First-principles data

Crystal; Theory; Shortest bond from adsorbate P to surface Si [Å]; Shortest bond from adsorbate P to surface Ni [Å]; F-P bond length within the adsorbate [Å]
PF/NiSi(010) (Ni/Si-terminated, axis convention b < a < c); rev-vdW-DF2; 2.22; 2.23; 1.63